1. NH$_{2}$/NH-terminated β-Si$_{3}$N$_{4}$(0001) (6.0 NH$_{2}$/nm², 6.0 NH/nm²), etch step (*N)2(*NH)Si(OCH3) + HF(g) → (*N)2(*NH)SiF + CH3OH(g) (HF replacing OCH3), 1.50 nm² cell: transition-state theory on rev-vdW-DF2//r²SCAN+rVV10 (remark: r2SCAN+rVV10 missed its lab check on barriers) log10 of the rate of crossing the barrier in s⁻¹ (from the gas at 1 Torr, per free site, 250 °C) -8.8, log10 of the rate of crossing the barrier in s⁻¹ (from the gas at 1 Torr, per free site, 600 °C) -4.3, log10 of the rate constant of crossing the barrier in s⁻¹ (from the adsorbed state, 25 °C) -17.4, log10 of the rate constant of crossing the barrier in s⁻¹ (from the adsorbed state, 250 °C) -4.6, log10 of the rate constant of crossing the barrier in s⁻¹ (from the adsorbed state, 600 °C) 2.2
2. (101)-oriented alpha-cristobalite SiO$_{2}$ with a silanol number of 4.9 OH/nm2 (all single silanols), reaction O-Zr(C5H5)(NMe2)2* + H → O-Zr(C5H5)(NMe2)(NMeCH2)* + H2 (hydrogen abstraction by a radical; following O-H* + ZrCp(NMe2)3 → O-Zr(C5H5)(NMe2)2* + HNMe2; the grafted Zr is bonded to one O of the surface), 1.63 nm² cell: transition-state theory on HSE06-D3(BJ)//r²SCAN+rVV10 (remark: not checked against measurements) log10 of the rate of crossing the barrier in s⁻¹ (from the gas at 1 Torr, per free site, 100 °C) 5.1, log10 of the rate of crossing the barrier in s⁻¹ (from the gas at 1 Torr, per free site, 200 °C) 5.2, log10 of the rate of crossing the barrier in s⁻¹ (from the gas at 1 Torr, per free site, 300 °C) 5.3, log10 of the rate of crossing the barrier in s⁻¹ (from the gas at 1 Torr, per free site, 400 °C) 5.3
3. otherwise H-terminated Si(110), reaction SiH2Cl2(g) → SiHCl2* + H* (dissociative adsorption) at two top atoms that surface each other across a trough (bare Si and bare Si), 1.25 nm² cell: transition-state theory on RPBE//r²SCAN+rVV10 (remark: r2SCAN+rVV10 missed its lab check on barriers; a barrierless path may exist) log10 of the rate of crossing the barrier in s⁻¹ (from the gas at 1 Torr, per free site, 400 °C) -1.7, log10 of the rate of crossing the barrier in s⁻¹ (from the gas at 1 Torr, per free site, 600 °C) -0.8, log10 of the rate of crossing the barrier in s⁻¹ (from the gas at 1 Torr, per free site, 800 °C) -0.2, log10 of the rate of crossing the barrier in s⁻¹ (from the gas at 1 Torr, per free site, 1000 °C) 0.2
4. bare m-ZrO$_{2}$($\bar{1}$11) surface, etch step CH3F(g) → CH3 (on 1 O) + F (on 1 Zr) (CH3F breaking its C-F bond), 1.33 nm² cell: transition-state theory on ωB97M-V//r²SCAN+rVV10 (remark: not checked against measurements) log10 of the rate of crossing the barrier in s⁻¹ (from the gas at 1 Torr, per free site, 250 °C) -7.3, log10 of the rate of crossing the barrier in s⁻¹ (from the gas at 1 Torr, per free site, 600 °C) -3.5, log10 of the rate constant of crossing the barrier in s⁻¹ (from the adsorbed state, 25 °C) -15.2, log10 of the rate constant of crossing the barrier in s⁻¹ (from the adsorbed state, 250 °C) -3.5, log10 of the rate constant of crossing the barrier in s⁻¹ (from the adsorbed state, 600 °C) 2.7
5. bare rhodium (111) facet, etch step CHF3(g) → CHF2 (on 1 Rh) + F (on 1 Rh) (CHF3 breaking its C-F bond), 0.99 nm² cell: transition-state theory on rev-vdW-DF2//r²SCAN+rVV10 (remark: not checked against measurements; a lower path may exist; its electronic state is in doubt; r2SCAN+rVV10's magnetism here may be an artefact) log10 of the rate of crossing the barrier in s⁻¹ (from the gas at 1 Torr, per free site, 25 °C) -24.7, log10 of the rate of crossing the barrier in s⁻¹ (from the gas at 1 Torr, per free site, 250 °C) -12.6, log10 of the rate of crossing the barrier in s⁻¹ (from the gas at 1 Torr, per free site, 600 °C) -5.8, log10 of the rate constant of crossing the barrier in s⁻¹ (from the adsorbed state, 25 °C) -16.7, log10 of the rate constant of crossing the barrier in s⁻¹ (from the adsorbed state, 250 °C) -3.9
6. otherwise hydrogen-terminated Si(001) 2x1 surface, reaction SiHCl3(g) → SiHCl2* + Cl* (dissociative adsorption; SiHCl2 goes to the C atom and Cl to the Si atom) at the two atoms of one dimer (bare Si and bare C), 2.36 nm² cell: transition-state theory on r²SCAN+rVV10 (remark: this method missed its lab check on barriers) log10 of the rate of crossing the barrier in s⁻¹ (from the gas at 1 Torr, per free site, 400 °C) 1.7, log10 of the rate of crossing the barrier in s⁻¹ (from the gas at 1 Torr, per free site, 600 °C) 1.7, log10 of the rate of crossing the barrier in s⁻¹ (from the gas at 1 Torr, per free site, 800 °C) 1.7, log10 of the rate of crossing the barrier in s⁻¹ (from the gas at 1 Torr, per free site, 1000 °C) 1.7, log10 of the rate constant of crossing the barrier in s⁻¹ (from the adsorbed state, 400 °C) 10.1, log10 of the rate constant of crossing the barrier in s⁻¹ (from the adsorbed state, 600 °C) 10.5
7. anatase TiO$_{2}$(001) ALD starting surface with 4.7 terminal hydroxyls (OH) per nm², reaction O-H* + TiCl4 → O-TiCl3* + HCl (first ligand exchange), 1.28 nm² cell: transition-state theory on rev-vdW-DF2//r²SCAN+rVV10 (remark: r2SCAN+rVV10 missed its lab check on barriers; other bonds change too; the products lie above the transition state) log10 of the rate of crossing the barrier in s⁻¹ (from the gas at 1 Torr, per free site, 400 °C) 4.2
8. AlOF in the amorphous phase, ligand transfer F* + SiCl4 → Cl* + SiFCl3, which hands Cl to a top Al atom (originally bonded to 4 F and 2 O), 1.39 nm² cell: transition-state theory on rev-vdW-DF2//r²SCAN+rVV10 (remark: r2SCAN+rVV10 missed its lab check on barriers; a lower path may exist; one site of one small amorphous model; the starting site has a lower form) log10 of the rate of crossing the barrier in s⁻¹ (from the gas at 1 Torr, per free site, 150 °C) -9.5, log10 of the rate of crossing the barrier in s⁻¹ (from the gas at 1 Torr, per free site, 250 °C) -7.6, log10 of the rate of crossing the barrier in s⁻¹ (from the gas at 1 Torr, per free site, 350 °C) -6.2, log10 of the rate constant of crossing the barrier in s⁻¹ (from the adsorbed state, 150 °C) -2.8, log10 of the rate constant of crossing the barrier in s⁻¹ (from the adsorbed state, 250 °C) -0.1, log10 of the rate constant of crossing the barrier in s⁻¹ (from the adsorbed state, 350 °C) 1.8
9. β-phase Ga$_{2}$O$_{3}$(010) surface after hydroxylation, with areal densities of 5.8 nm⁻² for terminal OH and 5.8 nm⁻² for bridging OH, reaction O-GaEt2* + H2O → O-GaEt(OH)* + C2H6 (co-reactant's ligand exchange; following O-H* + GaEt3 → O-GaEt2* + C2H6; the grafted Ga is bonded to one O and one OH of the surface), 1.37 nm² cell: transition-state theory on RPBE//r²SCAN+rVV10 (remark: r2SCAN+rVV10 missed its lab check on barriers; a higher saddle may lie on the way; a lower path may exist; the barrier may be largely the molecule's release from another site) log10 of the rate of crossing the barrier in s⁻¹ (from the gas at 1 Torr, per free site, 100 °C) -9.6, log10 of the rate of crossing the barrier in s⁻¹ (from the gas at 1 Torr, per free site, 200 °C) -7.2, log10 of the rate of crossing the barrier in s⁻¹ (from the gas at 1 Torr, per free site, 300 °C) -5.6, log10 of the rate of crossing the barrier in s⁻¹ (from the gas at 1 Torr, per free site, 400 °C) -4.5
10. Mo(110), with half a layer of O in threefold hollows (2×1), reaction H2 → H* + H* (dissociative adsorption), 1.12 nm² cell: transition-state theory on RPBE//r²SCAN+rVV10 (remark: r2SCAN+rVV10 missed its lab check on barriers) log10 of the rate of crossing the barrier in s⁻¹ (from the gas at 1 Torr, per free site, 100 °C) 0.2, log10 of the rate of crossing the barrier in s⁻¹ (from the gas at 1 Torr, per free site, 200 °C) 1.0, log10 of the rate of crossing the barrier in s⁻¹ (from the gas at 1 Torr, per free site, 300 °C) 1.5, log10 of the rate of crossing the barrier in s⁻¹ (from the gas at 1 Torr, per free site, 400 °C) 1.8
11. clean Si(001) 2×1, reaction PH3(g) → PH2* + H* (dissociative adsorption) at neighbouring atoms of two dimers in one row (bare Ge and bare Ge), 2.36 nm² cell: transition-state theory on rev-vdW-DF2//r²SCAN+rVV10 (remark: r2SCAN+rVV10 missed its lab check on barriers; a higher saddle may lie on the way; the path was followed in a higher electronic state) log10 of the rate of crossing the barrier in s⁻¹ (from the gas at 1 Torr, per free site, 400 °C) 2.5, log10 of the rate of crossing the barrier in s⁻¹ (from the gas at 1 Torr, per free site, 600 °C) 2.5, log10 of the rate of crossing the barrier in s⁻¹ (from the gas at 1 Torr, per free site, 800 °C) 2.6, log10 of the rate of crossing the barrier in s⁻¹ (from the gas at 1 Torr, per free site, 1000 °C) 2.6
12. Ge(100)(2×1) with two H atoms per dimer (one on each Ge), etch step (*Ge)2(*GeH)GeH + HCl(g) → (*Ge)(*GeH)GeHCl + *GeH (HCl breaking the Ge-Ge back bond), 1.28 nm² cell: transition-state theory on rev-vdW-DF2//r²SCAN+rVV10 (remark: r2SCAN+rVV10 missed its lab check on barriers; a lower path may exist) log10 of the rate of crossing the barrier in s⁻¹ (from the gas at 1 Torr, per free site, 25 °C) -14.6, log10 of the rate of crossing the barrier in s⁻¹ (from the gas at 1 Torr, per free site, 250 °C) -7.0, log10 of the rate of crossing the barrier in s⁻¹ (from the gas at 1 Torr, per free site, 600 °C) -2.8, log10 of the rate constant of crossing the barrier in s⁻¹ (from the adsorbed state, 25 °C) -8.4, log10 of the rate constant of crossing the barrier in s⁻¹ (from the adsorbed state, 250 °C) 0.4
13. clean GaN(0001)-(2×2) with Ga adatoms, reaction GeH4(g) → GeH3* + H* (dissociative adsorption; GeH3 goes to the Ga rest atom and H to the Ga adatom) at an adatom and the nearest rest atom (bare Ga and bare Ga), 1.05 nm² cell: transition-state theory on r²SCAN+rVV10 (remark: this method missed its lab check on barriers) log10 of the rate of crossing the barrier in s⁻¹ (from the gas at 1 Torr, per free site, 700 °C) 3.5, log10 of the rate of crossing the barrier in s⁻¹ (from the gas at 1 Torr, per free site, 900 °C) 3.6, log10 of the rate of crossing the barrier in s⁻¹ (from the gas at 1 Torr, per free site, 1100 °C) 3.7, log10 of the rate constant of crossing the barrier in s⁻¹ (from the adsorbed state, 700 °C) 10.0, log10 of the rate constant of crossing the barrier in s⁻¹ (from the adsorbed state, 900 °C) 10.5, log10 of the rate constant of crossing the barrier in s⁻¹ (from the adsorbed state, 1100 °C) 10.8
14. hydrogen-covered Si$_{0.25}$Ge$_{0.75}$ (001) surface with 2×1 periodicity, apart from the reaction site, with in-plane lattice constrained to silicon (ε = −3.0%), reaction Si2H6(g) → SiH3* + SiH3* (dissociative adsorption) at the two atoms of one dimer (bare Si and bare Si), 2.36 nm² cell: transition-state theory on HSE06-D3(BJ)//r²SCAN+rVV10 with a ωB97M-V cluster correction (remark: r2SCAN+rVV10 missed its lab check on barriers; one random arrangement of the alloy) log10 of the rate of crossing the barrier in s⁻¹ (from the gas at 1 Torr, per free site, 300 °C) 2.3, log10 of the rate of crossing the barrier in s⁻¹ (from the gas at 1 Torr, per free site, 400 °C) 2.2, log10 of the rate of crossing the barrier in s⁻¹ (from the gas at 1 Torr, per free site, 500 °C) 2.1, log10 of the rate constant of crossing the barrier in s⁻¹ (from the adsorbed state, 300 °C) 8.0, log10 of the rate constant of crossing the barrier in s⁻¹ (from the adsorbed state, 400 °C) 8.6, log10 of the rate constant of crossing the barrier in s⁻¹ (from the adsorbed state, 500 °C) 9.0
15. amorphous HfO$_{2}$ (6.7 F nm⁻²), ligand transfer F* + HCOOH → HCOO* + HF, which hands HCOO to a top Hf atom (originally bonded to 5 F and 1 O), 1.19 nm² cell: transition-state theory on HSE06-D3(BJ)//r²SCAN+rVV10 (remark: r2SCAN+rVV10 missed its lab check on barriers; a lower path may exist; one patch of a glass that a learned potential made; the barrier may be largely the molecule's release from another site; the products lie above the transition state; the surface is metastable, as it has a lower form) log10 of the rate of crossing the barrier in s⁻¹ (from the gas at 1 Torr, per free site, 350 °C) 2.4, log10 of the rate constant of crossing the barrier in s⁻¹ (from the adsorbed state, 150 °C) -0.9, log10 of the rate constant of crossing the barrier in s⁻¹ (from the adsorbed state, 250 °C) 1.7, log10 of the rate constant of crossing the barrier in s⁻¹ (from the adsorbed state, 350 °C) 3.5
16. HfF4(100), ligand transfer F* + HCl → Cl* + HF, which hands Cl to a top Hf atom (originally bonded to 6 F), 1.52 nm² cell: transition-state theory on RPBE//r²SCAN+rVV10 (remark: r2SCAN+rVV10 missed its lab check on barriers; the products lie above the transition state) log10 of the rate of crossing the barrier in s⁻¹ (from the gas at 1 Torr, per free site, 150 °C) -3.9, log10 of the rate of crossing the barrier in s⁻¹ (from the gas at 1 Torr, per free site, 250 °C) -2.7, log10 of the rate of crossing the barrier in s⁻¹ (from the gas at 1 Torr, per free site, 350 °C) -1.9
17. amorphous Si2N2O with 1.7 NH2, 3.4 OH and 3.4 NH per nm², etch step (*NH)2(*O)Si(OH) + HF(g) → (*NH)2(*O)SiF + H2O(g) (HF replacing OH), at the Si that starts bonded to O at 1.62, O at 1.66, N at 1.70 and N at 1.73 Å, whose 1.62 Å bond breaks, 1.18 nm² cell: transition-state theory on r²SCAN+rVV10 (remark: this method missed its lab check on barriers; its edge-sharing tetrahedra may be unusually reactive; one patch of a glass that a learned potential made; one site of one small amorphous model; the surface is metastable, as it has a lower form) log10 of the rate of crossing the barrier in s⁻¹ (from the gas at 1 Torr, per free site, 250 °C) -3.6, log10 of the rate of crossing the barrier in s⁻¹ (from the gas at 1 Torr, per free site, 600 °C) -1.2, log10 of the rate constant of crossing the barrier in s⁻¹ (from the adsorbed state, 25 °C) -8.7, log10 of the rate constant of crossing the barrier in s⁻¹ (from the adsorbed state, 250 °C) 0.3, log10 of the rate constant of crossing the barrier in s⁻¹ (from the adsorbed state, 600 °C) 5.0
18. otherwise H-covered InN(0001), reaction NH3(g) + CH3* → NH2* + CH4(g) (exchange with a surface group; the molecule's H atom bonds to the surface group's C atom, and the rest of the molecule stays on the surface) at a surface In atom, H on three top atoms in four, a neighbouring In bears H, 1.30 nm² cell: transition-state theory on rev-vdW-DF2//r²SCAN+rVV10 (remark: not checked against measurements) log10 of the rate of crossing the barrier in s⁻¹ (from the gas at 1 Torr, per free site, 400 °C) 2.4, log10 of the rate of crossing the barrier in s⁻¹ (from the gas at 1 Torr, per free site, 550 °C) 2.3, log10 of the rate of crossing the barrier in s⁻¹ (from the gas at 1 Torr, per free site, 700 °C) 2.3, log10 of the rate constant of crossing the barrier in s⁻¹ (from the adsorbed state, 400 °C) 3.4, log10 of the rate constant of crossing the barrier in s⁻¹ (from the adsorbed state, 550 °C) 5.1, log10 of the rate constant of crossing the barrier in s⁻¹ (from the adsorbed state, 700 °C) 6.2
19. OH-terminated α-Al$_{2}$O$_{3}$(0001) with a bridging-OH coverage of 15.3 per nm², reaction O-AlEt2* + H2O → O-AlEt(OH)* + C2H6 (co-reactant's ligand exchange; following O-H* + AlEt3 → O-AlEt2* + C2H6; the grafted Al is bonded to one O and one OH of the surface), 1.37 nm² cell: transition-state theory on rev-vdW-DF2//r²SCAN+rVV10 (remark: r2SCAN+rVV10 missed its lab check on barriers) log10 of the rate of crossing the barrier in s⁻¹ (from the gas at 1 Torr, per free site, 100 °C) 1.6, log10 of the rate of crossing the barrier in s⁻¹ (from the gas at 1 Torr, per free site, 200 °C) 1.7, log10 of the rate of crossing the barrier in s⁻¹ (from the gas at 1 Torr, per free site, 300 °C) 1.8, log10 of the rate of crossing the barrier in s⁻¹ (from the gas at 1 Torr, per free site, 400 °C) 1.8, log10 of the rate constant of crossing the barrier in s⁻¹ (from the adsorbed state, 100 °C) 3.9, log10 of the rate constant of crossing the barrier in s⁻¹ (from the adsorbed state, 200 °C) 5.7
20. AlN(10$\bar{1}$0) surface with one OH on every surface Al atom and one H on every surface N atom, etch step *Al + *OH + HF(g) → *Al-F + H2O(g) (HF turning OH into H2O), 0.93 nm² cell: transition-state theory on HSE06-D3(BJ)//r²SCAN+rVV10 (remark: not checked against measurements; the surface is metastable, as it has a lower form) log10 of the rate of crossing the barrier in s⁻¹ (from the gas at 1 Torr, per free site, 600 °C) 3.9, log10 of the rate constant of crossing the barrier in s⁻¹ (from the adsorbed state, 25 °C) 6.6, log10 of the rate constant of crossing the barrier in s⁻¹ (from the adsorbed state, 250 °C) 9.0, log10 of the rate constant of crossing the barrier in s⁻¹ (from the adsorbed state, 600 °C) 10.3
21. clean Ge(001) 2×1, reaction GeH4(g) → GeH3* + H* (dissociative adsorption; GeH3 goes to the Sn atom and H to the Ge atom) at neighbouring atoms of two dimers in one row (bare Ge and bare Sn), 2.56 nm² cell: transition-state theory on r²SCAN+rVV10 (remark: this method missed its lab check on barriers) log10 of the rate of crossing the barrier in s⁻¹ (from the gas at 1 Torr, per free site, 300 °C) -0.2, log10 of the rate of crossing the barrier in s⁻¹ (from the gas at 1 Torr, per free site, 400 °C) 0.3, log10 of the rate of crossing the barrier in s⁻¹ (from the gas at 1 Torr, per free site, 500 °C) 0.6, log10 of the rate constant of crossing the barrier in s⁻¹ (from the adsorbed state, 300 °C) 6.2, log10 of the rate constant of crossing the barrier in s⁻¹ (from the adsorbed state, 400 °C) 7.1, log10 of the rate constant of crossing the barrier in s⁻¹ (from the adsorbed state, 500 °C) 7.8
22. otherwise hydrogen-terminated Si(001) 2x1 surface, reaction Ge2H6(g) → GeH3* + GeH3* (dissociative adsorption; GeH3 goes to the Si atom and GeH3 to the P atom) at the two atoms of one dimer (bare Si and bare P), 2.36 nm² cell: transition-state theory on RPBE//r²SCAN+rVV10 (remark: r2SCAN+rVV10 missed its lab check on barriers) log10 of the rate of crossing the barrier in s⁻¹ (from the gas at 1 Torr, per free site, 400 °C) -4.6, log10 of the rate of crossing the barrier in s⁻¹ (from the gas at 1 Torr, per free site, 600 °C) -3.0, log10 of the rate of crossing the barrier in s⁻¹ (from the gas at 1 Torr, per free site, 800 °C) -1.9, log10 of the rate of crossing the barrier in s⁻¹ (from the gas at 1 Torr, per free site, 1000 °C) -1.2
23. non-crystalline InGaZnO$_{4}$ with 6.9 surface OH per nm², reaction O-AlCl2* + H2O → O-AlCl(OH)* + HCl (co-reactant's ligand exchange; following O-H* + AlCl3 → O-AlCl2* + HCl; the grafted Al is bonded to one O and one OH of the surface), 1.16 nm² cell: transition-state theory on r²SCAN+rVV10 (remark: this method missed its lab check on barriers; a higher saddle may lie on the way; one patch of a glass that a learned potential made; the barrier may be largely the molecule's release from another site; the products lie above the transition state) log10 of the rate of crossing the barrier in s⁻¹ (from the gas at 1 Torr, per free site, 200 °C) 2.4, log10 of the rate of crossing the barrier in s⁻¹ (from the gas at 1 Torr, per free site, 300 °C) 2.2, log10 of the rate of crossing the barrier in s⁻¹ (from the gas at 1 Torr, per free site, 400 °C) 2.2, log10 of the rate constant of crossing the barrier in s⁻¹ (from the adsorbed state, 100 °C) 1.2, log10 of the rate constant of crossing the barrier in s⁻¹ (from the adsorbed state, 200 °C) 3.6, log10 of the rate constant of crossing the barrier in s⁻¹ (from the adsorbed state, 300 °C) 5.1
24. clean GaAs (110) facet, reaction AsH3(g) → AsH2* + H* (dissociative adsorption; AsH2 goes to the Ga atom and H to the As atom) at two top atoms that surface each other across a trough (bare Ga and bare As), 1.35 nm² cell: transition-state theory on HSE06-D3(BJ)//r²SCAN+rVV10 (remark: r2SCAN+rVV10 missed its lab check on barriers) log10 of the rate of crossing the barrier in s⁻¹ (from the gas at 1 Torr, per free site, 550 °C) 4.6, log10 of the rate of crossing the barrier in s⁻¹ (from the gas at 1 Torr, per free site, 700 °C) 4.3, log10 of the rate constant of crossing the barrier in s⁻¹ (from the adsorbed state, 400 °C) 9.4, log10 of the rate constant of crossing the barrier in s⁻¹ (from the adsorbed state, 550 °C) 9.9, log10 of the rate constant of crossing the barrier in s⁻¹ (from the adsorbed state, 700 °C) 10.3
25. bare cubic TaN(100), distorted, etch step *NH + HCl(g) → Cl (on 1 Ta) + *NH-H (HCl splitting its H-Cl bond; once the site has reacted with 1 HCl), 1.54 nm² cell: transition-state theory on RPBE//r²SCAN+rVV10 (remark: not checked against measurements; a barrierless path may exist; its electronic state is in doubt; the ideal slab's distortion is peculiar to this cell) log10 of the rate of crossing the barrier in s⁻¹ (from the gas at 1 Torr, per free site, 25 °C) -5.0, log10 of the rate of crossing the barrier in s⁻¹ (from the gas at 1 Torr, per free site, 250 °C) -1.6, log10 of the rate of crossing the barrier in s⁻¹ (from the gas at 1 Torr, per free site, 600 °C) 0.3